DFT results

tetragonal MgCa₂NAs (P4/mmm, no. 123) by GGA-PBEsol → elastic constant C44 63.58 GPa, Poisson's ratio (Hill) 0.175, polycrystalline P-wave velocity 6.697 km s⁻¹, aggregate shear-wave velocity V_S 4.202 km s⁻¹, elastic Debye temperature θ_D 517.4 K
cubic Ge₅SiN₈ (F-43m, no. 216), ε_biax = +1.5% in the (111) plane by rSCAN → calculated electronic band gap 2.26 eV
monoclinic AlScB₂N₄ (Pm, no. 6) by GGA-PBEsol → orientationally averaged effective hole mass (harmonic average) 1.239 m₀, frequency of the highest optical mode at Γ in the computed cell 1061 cm⁻¹
cubic MgSr (Pm-3m, no. 221) by GGA-PBEsol → ρ(300 K) 21.7 μΩ cm